a mean-field microkinetic model on r2SCAN+rVV10//rev-vdW-DF2 (worse than guessing on published processes) run on thermal atomic layer deposition of Ti5Si3 from Ti(N(CH3)2)4, SiHCl3 and H2 (pulsed in that order) on Ti5Si3(0001) terminated by both Si and Ti, doses: 10 Pa for 2 s then 100 Pa for 10 s then 100 Pa for 10 s, with 5 s purges (remark: this model missed its lab check; the model has no sink for the precursor's carbon, so any that stays limits growth; some by-products' volatility is assumed; no growth of Ti5Si3, with solid TiCl3 favoured; that may be false, as this functional puts deposition too far uphill) finished: net Si GPC at 100 °C = 0.00 atoms/nm², net Ti GPC at 100 °C = 0.00 atoms/nm²